Simulation summary

crystal & space group & system & method & remark & result \\
\hline
otherwise hydrogen-terminated Si(110) surface & - & band of the Si-H stretch of SiH bonded to three Si (one mode per cell) at the reacting site after the step SiH3* → SiH* + H2(g) (at two bonded surface atoms (Ge-SiH3 and Ge-H)), cell covering 1.3 square nanometres & r2SCAN+rVV10 & not checked against measurements; the product may have lower forms & out-of-plane IR intensity per cell 5.5 km/mol \\
borophosphosilicate glass with three B and two P to 14 Si (modelled as Si28B6P4O75) & - & reaction P-O + HCl → P-Cl + H-O of one molecule with one P-O bond, at one 1.56 Å bond picked for a low transition state, with the attacked P bonded to 4 O, and the leaving O to 1 P and 1 Si at an angle of 134° to the bond & PBE0-D3(BJ) on r2SCAN+rVV10 geometries & the same calculation in r2SCAN+rVV10 missed its lab check on reaction energies; the glass is a bond-switching model & ΔE$_{rxn}$ (vs. free molecule + empty glass, negative = favourable) 0.69 eV \\
missing oxygen atom in amorphous In-Hf-Zn oxide with In, Hf and Zn in the atomic ratio 3:1:2 & - & 4 In in the first coordination shell of the O site, averaged over 3 sites & HSE06 & a learned potential made the glass; probably too shallow; leaves out levels buried in the valence band; some of its traps are shallow in r2SCAN, and may ionise in a larger cell & occupied defect Kohn–Sham eigenvalue relative to the CBM, charge 0 -1.53 eV \\
indium gallium oxide (amorphous, 1 In per 2 Ga) & - & Ga atom (bonded to 5 O; 3.57 Å from the defect) at interstitial H (charge -1; as H on metal; nearest metals In at 1.8 Å, Ga at 2.3 Å, Ga at 2.5 Å, In at 3.0 Å and In at 3.1 Å) & r2SCAN & such values missed their lab check; a learned potential made the glass; usually not the lowest form at this charge & ⁷¹Ga quadrupolar coupling constant C_Q -14.0 MHz; electric field gradient asymmetry parameter 0.86 \\
clean GaP(110) & - & etch step *PH + HF(g) → F (on 1 Ga) + *PH-H (HF splitting its H-F bond; once the site has reacted with 1 HF), simulation cell with a 1.25 nm² cross-section parallel to the surface & RPBE//r2SCAN+rVV10 & not checked against measurements; a higher saddle may lie on the way & activation energy from the adsorbed state 1.16 eV; energy of the TS referenced to the separated reactants 0.65 eV; barrier height for the reverse reaction 0.25 eV \\
cubic yttrium(III) oxide & - & defect pair of silicon replacing yttrium and silicon replacing yttrium (SiY–SiY), net charge +1, electron spin 1/2, host Y sites with 6 bonds to O averaging 2.28 Å and 6 averaging 2.28 Å, symmetry close to C1 & DD-PBE0 on HSE06 geometries & this charge is never the stable one & spin population summed over all O atoms 0.36 electrons; spin population summed over all Si atoms 0.01 electrons; spin population summed over all Y atoms 0.64 electrons \\
amorphous TiSi2O6 & - & reaction Ti-O + NH3 → Ti-NH2 + H-O of one molecule with one Ti-O bond, at one 2.18 Å bond picked for a low product, with the attacked Ti bonded to 6 O, and the leaving O to 3 Ti at angles of 92° and 98° to the bond & transition-state theory on r2SCAN+rVV10 & not checked against measurements; a learned potential made the glass; other bonds change too; the search is unsure in glasses with a metal; includes the molecule's move from another atom, where it may react more easily; no tunnelling or back reaction & log₁₀ k (k in s⁻¹, from the reactant complex, 400 °C) 5.0; log₁₀ k (k in s⁻¹, from the reactant complex, 900 °C) 8.3 \\
interstitial Zn in amorphous ZrSiO$_4$ & - & q = +2, mean over supercells & r2SCAN & a learned potential made the glass & Bader charge of Zn in the initial state of the migration 1.37 e; net magnetic moment (spin) before the hop 0.0 Bohr magnetons; d$_{min}$(Zn–X), X = any atom, migration initial state 1.87 Å; strain energy of the amorphous host at the initial state of the hop 2.16 eV \\
amorphous In-Ga oxide (In:Ga = 1:5) & - & O atom (neighbours Ga at 1.90 Å (which has 4 O), Ga at 2.00 Å (3 O), Ga at 2.02 Å (3 O), In at 2.31 Å (6 O); 2.87 Å from the defect) at an O vacancy holding one H (charge -1; as H on metal; the missing O was bonded to 3 Ga; nearest metals Ga at 2.0 Å, Ga at 2.2 Å, Ga at 2.2 Å, Ga at 3.4 Å and In at 3.5 Å) & r2SCAN ΔSCF & not checked against measurements; a learned potential made the glass; it may ionize in a larger cell; metals trap two of the electrons, and in HSE06 such forms are almost never as stable as charge +1; without the cell's charged background, about 0.2 eV higher per unit of positive charge & XPS chemical shift ΔE$_b$ of the O 1s level relative to its mean in the defect-free film 0.17 eV \\
adjacent Nb-on-W and P-on-S substitution pair in suspended monolayer 2H-WS$_2$ & - & - & HSE06 & a lower bound, as the guest's own compounds aren't counted; not checked against measurements & formation energy when neutral (W-rich, with Nb from bcc Nb and P from black P) 0.26 eV; formation energy when neutral (S-rich, with Nb from bcc Nb and P from black P) -1.11 eV \\
the reaction Ru(cod)(CO)3* → Ru(CO)3* + cod* on Ru(0001) precovered with 7.5 NH per nm² & - & 1.59 nm² cell, cod: 1,5-cyclooctadiene & r2SCAN+rVV10//rev-vdW-DF2 & the same calculation in rev-vdW-DF2 missed its lab check on clean surfaces' barriers; it may split as it lands; the layer has a lower arrangement that the search missed; only an estimate, as no saddle converged & intrinsic activation energy of the surface step, from the adsorbed reactant 2.48 eV \\
bare Cu2O(111) & - & C atom (bonded to O and Mo, and to O and 2 Cu of the surface) of intact adsorbed Mo(CO)6, coverage 0.81 per nm² & r2SCAN ΔSCF on r2SCAN+rVV10 geometries & not checked against measurements; another termination may be more stable; the surface is metastable, as it has a lower form; partly dissociated, with a bond stretched by over 18%; includes a rearrangement of the slab; a bond of the surface opens & initial-state part of the C 1s shift (relative to C bonded to O and Mo in gaseous hexacarbonylmolybdenum) 1.18 eV \\
initially bare W(110), after adsorbing 10.6 Br per nm² & - & reaction 1/2 Br2(g) → Br(surface), 0.85 nm² cell & rev-vdW-DF2//r2SCAN+rVV10 & r2SCAN+rVV10 missed its lab check & average reaction energy from zero to this coverage -1.95 eV; average reaction energy from 7.1 per nm² to this coverage -0.94 eV \\
Ti$_2$CN & I4$_1$/amd & rhenium diffusion by exchange with a vacancy, atomically ordered alloy, impurity substituting for titanium and paired with a vacant titanium site & RPBE on r2SCAN geometries & the same calculation in r2SCAN missed its lab check & Q at fixed vacancy concentration 3.66 eV \\
dissociation of adsorbed Si$_3$H$_8$ into adsorbed SiH$_3$SiH$_2$SiH$_2$ and H on CO-precovered Co/Si-terminated CoSi(100) (3.4 CO/nm²) & - & 1.17 nm² of surface per periodic cell & optB88-vdW//rev-vdW-DF2 & the same calculation in rev-vdW-DF2 missed its lab check on clean surfaces' barriers; an adsorbate has partly split & reverse E$_a$ relative to isolated adsorbed products 0.75 eV \\
cubic indium sesquioxide & - & defect pair of tin replacing indium and carbon replacing oxygen (SnIn–CO), charge 0, spin 1/2, on the In site with 6 O at a mean 2.18 Å, about C1 symmetry, nucleus: O with 1 Sn at 2.16 Å and 3 In at 2.16 to 2.29 Å, 2.88 Å from the atom with the most spin & PBEsol on HSE06 geometries & - & isotropic ¹⁷O hyperfine constant A$_{iso}$ -23.2 MHz; anisotropic ¹⁷O hyperfine coupling constant b (A∥ = a + 2b) -9.72 MHz; nuclear quadrupole coupling constant of ¹⁷O 1.73 MHz; net spin within the atom's Voronoi cell 0.060 electrons \\
Ni(tmeda)Cl$_2$* + Al(C$_2$H$_5$)$_3$* → Ni(tmeda)Cl* + Al(C$_2$H$_5$)$_3$Cl* on Ni$_2$Al$_3$(10$\bar{1}$1) (Al-terminated) & - & tmeda: tetramethylethylenediamine & harmonic transition-state theory on RPBE//rev-vdW-DF2 & only an estimate, as no saddle converged; a reactant or product has no intact minimum & log10(k$_{rev}$/s⁻¹) at 300 °C, per site at unit coverages -0.2 \\
cyclo-CCHCH$_2$CHCHCHCHCH adsorption structure on Rh(100) & - & - & rev-vdW-DF2 & - & net atoms-in-molecules (AIM) charge of the adsorbate -0.39 e; Δφ on adsorption at 1.16 nm² per adsorbate -0.91 eV; highest unscaled harmonic adsorbate frequency ω$_{max}$ 3030 1/cm \\
low-density amorphous structure of InGaZnO$_4$ at 4.75 grams per cubic centimetre & - & O atom (neighbours Ga at 1.82 Å (which has 4 O), Zn at 1.86 Å (3 O), Zn at 1.88 Å (3 O); 3.32 Å from the defect) at an O vacancy (charge 0; the missing O was bonded to 1 In, 1 Ga and 1 Zn; nearest metals In at 1.7 Å, Ga at 1.7 Å, Zn at 2.4 Å, Ga at 3.0 Å and Zn at 3.7 Å), smeared by 1 eV, energy axis anchored to the peak position measured for ZnO & r2SCAN with half a core hole & not checked against measurements; a learned potential made the glass & oxygen K-edge photoabsorption cross section at peak 1 of 2 1.14 Mb; σ$_{abs}$ at O K-edge peak 2 of 2 0.55 Mb \\
beta-gallia & - & defect pair of titanium replacing gallium and lithium replacing gallium (TiGa–LiGa), charge 0, spin 1/2, on the Ga site with 4 O at a mean 1.84 Å and the Ga site with 6 O at a mean 2.00 Å, about C1 symmetry, nucleus: Ga with 6 O at 1.92 to 2.08 Å, 2.01 Å from the atom with the most spin & DD-PBE0 on HSE06 geometries & the sign means little, as η is near 1 & e²qQ/h for ⁶⁹Ga -9.52 MHz \\
gas-phase dissociation IrCp(vtms)⁺ → IrCp + SiMe3(vinyl)⁺ & - & vtms: vinyltrimethylsilane & ωB97M-V//ωB97X-D3(BJ) & not checked against measurements & dissociation energy D_0 6.20 eV \\
(101) face of alpha-cristobalite SiO$_2$ carrying 4.9 hydroxyls per square nanometre as single silanols & - & C atom (in C2H6OSSb; bonded to 2 H, O and C) of the adsorbed product of the step O-Sb(OEt)2* + H2S → O-Sb(OEt)(SH)* + EtOH (earlier: Sb(OEt)3 binds at O-H and loses OEt as EtOH), θ = 0.61 nm⁻² & r2SCAN on r2SCAN+rVV10 geometries & the product may have lower forms; less sure, as electrons probably drifted into a level that the hole pulls down & Bader charge of C with the core hole (hole charge included) -0.56 e; adsorbate Bader electron gain in the core-hole state (overstates charge transfer) 0.10 \\
rutile (titania) & - & defect pair of the oxygen vacancy and magnesium replacing titanium (VO–MgTi), charge -1, spin 1/2, about C1 symmetry, nucleus: O with 3 Ti at 1.88 to 2.04 Å, 2.04 Å from the atom with the most spin, mean of 2 alike & HSE06 & the sign means little, as η is near 1 & nuclear quadrupole coupling constant of ¹⁷O 1.26 MHz; asymmetry parameter η 0.95 \\
disilicon dinitride oxide (Si$_2$N$_2$O) & - & PKA on the Si sublattice, sinoite, axes c < b < a, struck atom with 3 N and 1 O bonds, 200-atom supercell at 0 K, kick tilted about 3° from [001], 12° from aiming at a bonded neighbour, straight-line impact parameter 0.2 Å relative to the Si atom 4.8 Å ahead, single MD run after a 22.6 eV kick & r2SCAN & not checked against measurements & stored defect energy after relaxation 8.76 eV \\
atomic O adsorbed on Al-terminated D023-ZrAl3(110) & - & - & rev-vdW-DF2 & this method missed its lab check & E$_f$ (vs. H$_2$O(g), H$_2$(g)) -1.87 eV \\
dissociation of [Sc(NH$_2$OH)(H$_2$O)$_6$]³⁺ in water into [Sc(NH$_2$O)(H$_2$O)$_5$]²⁺, H$_2$O and H⁺ & - & ligand, in any protonation state: hydroxylamine & ωB97M-V/SMD//B3LYP-D4 with 12 explicit outer waters & this method missed its lab check; the method's mean absolute error on like measurements is 1.6 log units; a structure keeps a stray imaginary mode & acid ionization constant (pK_a) at 25 °C 3.2; standard Gibbs energy of reaction (Δ$_r$G°) at 25 °C 18.1 kJ/mol \\
bare α-Al2O3(0001) & - & surface O atom (bonded to 2 Al, and to W of the adsorbate; 0.2 Å above the adsorbate-free surface's top heavy atom) beside reacted WOCl4 (split into Cl2OW (on Al and O) and 2 × Cl (on Al)), coverage 0.73 per nm² & HSE06 ΔSCF on r2SCAN+rVV10 geometries & its lab check passed, but had no case like this; other products may be lower & E$_B$(O 1s) (adsorbate-free surface E$_{vac}$ = 0, calibrated to one experimental line) 536.89 eV; O 1s binding energy shift relative to the substrate peak 1.66 eV \\
ordered AlSb$_{0.5}$As$_{0.5}$ & P$\bar{4}$m2 & oxygen interstitial defect ($\mathrm{O_{i}}$), alloy with an ordered atomic arrangement & G0W0@r2SCAN + r2SCAN+rVV10 relaxation energies & not converged with the cell's size; a lower state may be missing; spin-orbit coupling matters here, and is left out; not checked against measurements & ε(0/-) − E$_v$ 0.51 eV \\
interstitial Be in amorphous Ru$_{37}$Ta$_{37}$N$_{26}$ & - & largest interstitial voids as initial sites, relaxed, arithmetic mean over sites & PBEsol on r2SCAN geometries & not checked against measurements; a learned potential made the glass & solution energy with bulk beryllium as the reference state -0.37 eV \\
gaseous CoHF & - & name: fluorohydridocobalt & G0W0@ωB97X-D3(BJ)//ωB97X-D3(BJ) & not checked against measurements & binding energy of occupied level 7 counted down from the HOMO, degenerate levels counted once 15.0 eV; binding energy of occupied level 8 counted down from the HOMO, degenerate levels counted once 15.7 eV; binding energy of occupied level 9 counted down from the HOMO, degenerate levels counted once 16.5 eV; binding energy of occupied level 10 counted down from the HOMO, degenerate levels counted once 34.9 eV \\
reaction Al(N(CH3)2)(acac)* → Al(acac)* + N(CH3)2* on Al/Cu-terminated θ-CuAl2(101) & - & acac: acetylacetonate & r2SCAN+rVV10//rev-vdW-DF2 & the same calculation in rev-vdW-DF2 missed its lab check & intrinsic activation energy of the surface step, from the adsorbed reactant 0.88 eV \\
one Br atom on free-standing graphene with a single C vacancy whose 3 rim atoms are replaced by N & - & at the transition state for passing through & r2SCAN+rVV10 & bonds of the sheet break open & energy cost of deforming the sheet 5.60 eV; net spin magnetisation 0.00 Bohr magnetons \\